First-principles data

When zinc blende Al0.75Sc0.25N with Mg on 2.08% of the cation sites and Hf on 2.08% of the cation sites (stress-free, one quasi-random Al34Sc12HfMgN48 cell) is calculated with r²SCAN+rVV10 (remark: not checked against measurements), the energy relative to the wurtzite phase is 110.5 meV per formula unit.